Calculated properties

At the DFT (r2SCAN) level, ordered Hf0.9375Zr0.0625 (P-6m2) shows an ω_p of 4.08 eV, a Fermi velocity v_F (rms) of 4.82 ×10⁵ m/s, a product of electrical resistivity ρ and carrier mean free path λ of 14.9 ×10⁻¹⁶ Ω m², a plasma frequency along the direction where it is lowest of 4.06 eV, a largest principal plasma frequency of 4.11 eV and a ρλ product along the best axis of 13.7 ×10⁻¹⁶ Ω m². At the DFT (r2SCAN) level, Pd3Sc2Si2 (Pbam) shows an ω_p of 2.49 eV, a Fermi velocity v_F (rms) of 3.55 ×10⁵ m/s, a product of electrical resistivity ρ and carrier mean free path λ of 30.0 ×10⁻¹⁶ Ω m², a plasma frequency along the direction where it is lowest of 1.95 eV, a largest principal plasma frequency of 3.19 eV and a ρλ product along the best axis of 19.0 ×10⁻¹⁶ Ω m². According to DFT (r2SCAN), ZnRuCoNb (F-43m) has an ω_p of 2.62 eV, a Fermi velocity v_F (rms) of 4.29 ×10⁵ m/s and a product of electrical resistivity ρ and carrier mean free path λ of 31.9 ×10⁻¹⁶ Ω m². According to DFT (r2SCAN), IrHfGe (Pnma) has an ω_p of 2.78 eV, a Fermi velocity v_F (rms) of 2.88 ×10⁵ m/s, a product of electrical resistivity ρ and carrier mean free path λ of 19.6 ×10⁻¹⁶ Ω m², a plasma frequency along the direction where it is lowest of 2.51 eV, a largest principal plasma frequency of 3.24 eV and a ρλ product along the best axis of 15.4 ×10⁻¹⁶ Ω m². At the DFT (r2SCAN) level, LaIrGeP (P4/nmm) shows an ω_p of 3.06 eV, a Fermi velocity v_F (rms) of 4.63 ×10⁵ m/s, a product of electrical resistivity ρ and carrier mean free path λ of 25.1 ×10⁻¹⁶ Ω m², a plasma frequency along the direction where it is lowest of 2.95 eV, a largest principal plasma frequency of 3.11 eV and a ρλ product along the best axis of 24.9 ×10⁻¹⁶ Ω m². According to DFT (r2SCAN), ordered ZrGe0.5Si0.5 (P21/m) has an ω_p of 2.56 eV, a Fermi velocity v_F (rms) of 4.84 ×10⁵ m/s, a product of electrical resistivity ρ and carrier mean free path λ of 37.9 ×10⁻¹⁶ Ω m², a plasma frequency along the direction where it is lowest of 2.49 eV, a largest principal plasma frequency of 2.60 eV and a ρλ product along the best axis of 35.7 ×10⁻¹⁶ Ω m². At the DFT (r2SCAN) level, CsPd2Hg (R-3m) shows an ω_p of 4.75 eV, a Fermi velocity v_F (rms) of 9.52 ×10⁵ m/s, a product of electrical resistivity ρ and carrier mean free path λ of 20.9 ×10⁻¹⁶ Ω m², a plasma frequency along the direction where it is lowest of 1.64 eV, a largest principal plasma frequency of 5.70 eV and a ρλ product along the best axis of 14.6 ×10⁻¹⁶ Ω m². At the DFT (r2SCAN) level, Rh2Ca2Li (Immm) shows an ω_p of 3.84 eV, a Fermi velocity v_F (rms) of 5.68 ×10⁵ m/s, a product of electrical resistivity ρ and carrier mean free path λ of 21.8 ×10⁻¹⁶ Ω m², a plasma frequency along the direction where it is lowest of 1.83 eV, a largest principal plasma frequency of 5.88 eV and a ρλ product along the best axis of 10.4 ×10⁻¹⁶ Ω m². At the DFT (r2SCAN) level, Zn8Rh4Ca (I4/mmm) shows an ω_p of 5.44 eV, a Fermi velocity v_F (rms) of 7.41 ×10⁵ m/s, a product of electrical resistivity ρ and carrier mean free path λ of 12.9 ×10⁻¹⁶ Ω m², a plasma frequency along the direction where it is lowest of 3.93 eV, a largest principal plasma frequency of 6.06 eV and a ρλ product along the best axis of 10.6 ×10⁻¹⁶ Ω m². At the DFT (r2SCAN) level, Co2TaY (P4/mmm) shows an ω_p of 3.31 eV, a Fermi velocity v_F (rms) of 3.96 ×10⁵ m/s, a product of electrical resistivity ρ and carrier mean free path λ of 18.9 ×10⁻¹⁶ Ω m², a plasma frequency along the direction where it is lowest of 1.83 eV, a largest principal plasma frequency of 3.83 eV and a ρλ product along the best axis of 14.2 ×10⁻¹⁶ Ω m². At the DFT (r2SCAN) level, Zn2CoHf6 (P-62m) shows an ω_p of 3.08 eV, a Fermi velocity v_F (rms) of 2.51 ×10⁵ m/s, a product of electrical resistivity ρ and carrier mean free path λ of 15.0 ×10⁻¹⁶ Ω m², a plasma frequency along the direction where it is lowest of 2.22 eV, a largest principal plasma frequency of 4.32 eV and a ρλ product along the best axis of 9.14 ×10⁻¹⁶ Ω m². According to DFT (r2SCAN), Ga6PdSr (P4/mmm) has an ω_p of 5.79 eV, a Fermi velocity v_F (rms) of 9.73 ×10⁵ m/s, a product of electrical resistivity ρ and carrier mean free path λ of 14.7 ×10⁻¹⁶ Ω m², a plasma frequency along the direction where it is lowest of 3.75 eV, a largest principal plasma frequency of 6.58 eV and a ρλ product along the best axis of 11.4 ×10⁻¹⁶ Ω m². At the DFT (r2SCAN) level, SnTi3O (Pm-3m) shows an ω_p of 4.01 eV, a Fermi velocity v_F (rms) of 3.54 ×10⁵ m/s, a product of electrical resistivity ρ and carrier mean free path λ of 11.0 ×10⁻¹⁶ Ω m² and a transport spin polarisation of 5 %. According to DFT (r2SCAN), MgSr (Pm-3m) has an ω_p of 4.65 eV, a Fermi velocity v_F (rms) of 5.86 ×10⁵ m/s and a product of electrical resistivity ρ and carrier mean free path λ of 14.7 ×10⁻¹⁶ Ω m². According to DFT (r2SCAN), ScMnFe4 (F-43m) has an ω_p of 3.48 eV, a Fermi velocity v_F (rms) of 2.21 ×10⁵ m/s, a product of electrical resistivity ρ and carrier mean free path λ of 11.9 ×10⁻¹⁶ Ω m² and a transport spin polarisation of 31 %. At the DFT (r2SCAN) level, FeCoPt6 (P4/mmm) shows an ω_p of 4.33 eV, a Fermi velocity v_F (rms) of 3.55 ×10⁵ m/s, a product of electrical resistivity ρ and carrier mean free path λ of 10.3 ×10⁻¹⁶ Ω m², a plasma frequency along the direction where it is lowest of 4.30 eV, a largest principal plasma frequency of 4.39 eV and a ρλ product along the best axis of 9.90 ×10⁻¹⁶ Ω m². At the r²SCAN+rVV10 level, SnAgSb2Te4 (P2/m) shows an ω_p of 5.36 eV, a Fermi velocity v_F (rms) of 7.88 ×10⁵ m/s, a product of electrical resistivity ρ and carrier mean free path λ of 14.3 ×10⁻¹⁶ Ω m², a plasma frequency along the direction where it is lowest of 5.11 eV, a largest principal plasma frequency of 5.54 eV and a ρλ product along the best axis of 13.8 ×10⁻¹⁶ Ω m². At the DFT (r2SCAN) level, SnRhCoSc (F-43m) shows an ω_p of 3.79 eV, a Fermi velocity v_F (rms) of 5.61 ×10⁵ m/s and a product of electrical resistivity ρ and carrier mean free path λ of 19.5 ×10⁻¹⁶ Ω m². At the DFT (r2SCAN) level, AlNi2Ti2 (P42/mnm) shows an ω_p of 3.11 eV, a Fermi velocity v_F (rms) of 2.96 ×10⁵ m/s, a product of electrical resistivity ρ and carrier mean free path λ of 15.6 ×10⁻¹⁶ Ω m², a plasma frequency along the direction where it is lowest of 2.20 eV, a largest principal plasma frequency of 4.40 eV and a ρλ product along the best axis of 8.23 ×10⁻¹⁶ Ω m². According to DFT (r2SCAN), Fe2TiSb (Fm-3m) has an ω_p of 3.45 eV, a Fermi velocity v_F (rms) of 4.71 ×10⁵ m/s and a product of electrical resistivity ρ and carrier mean free path λ of 20.6 ×10⁻¹⁶ Ω m². At the DFT (r2SCAN) level, Sn6NiEr2 (Cmmm) shows an ω_p of 4.56 eV, a Fermi velocity v_F (rms) of 7.92 ×10⁵ m/s, a product of electrical resistivity ρ and carrier mean free path λ of 19.8 ×10⁻¹⁶ Ω m², a plasma frequency along the direction where it is lowest of 2.66 eV, a largest principal plasma frequency of 5.53 eV and a ρλ product along the best axis of 13.6 ×10⁻¹⁶ Ω m². At the DFT (r2SCAN) level, Al2MnCr2Mo (P4mm) shows an ω_p of 2.43 eV, a Fermi velocity v_F (rms) of 2.62 ×10⁵ m/s, a product of electrical resistivity ρ and carrier mean free path λ of 23.6 ×10⁻¹⁶ Ω m², a plasma frequency along the direction where it is lowest of 1.36 eV, a largest principal plasma frequency of 2.82 eV and a ρλ product along the best axis of 17.8 ×10⁻¹⁶ Ω m². According to DFT (r2SCAN), Pt8Si (I4/mmm) has an ω_p of 5.72 eV, a Fermi velocity v_F (rms) of 4.20 ×10⁵ m/s, a product of electrical resistivity ρ and carrier mean free path λ of 7.15 ×10⁻¹⁶ Ω m², a plasma frequency along the direction where it is lowest of 5.56 eV, a largest principal plasma frequency of 6.03 eV and a ρλ product along the best axis of 6.52 ×10⁻¹⁶ Ω m². At the DFT (r2SCAN) level, Sn3PdSr2 (Cm) shows an ω_p of 2.65 eV, a Fermi velocity v_F (rms) of 5.30 ×10⁵ m/s, a product of electrical resistivity ρ and carrier mean free path λ of 38.9 ×10⁻¹⁶ Ω m², a plasma frequency along the direction where it is lowest of 2.14 eV, a largest principal plasma frequency of 3.11 eV and a ρλ product along the best axis of 28.5 ×10⁻¹⁶ Ω m².